DFT results

crystal  space group  method  shear modulus [GPa]  Young's modulus of elasticity [GPa]
tetragonal ZrNb7  #123  DFT-r2SCAN  12  34
ScTe  Fm-3m  DFT-r2SCAN  33  84
VO(OH)  Pc  r2SCAN+U  95  237
monoclinic MgMnF4  #14  r2SCAN+U  40  105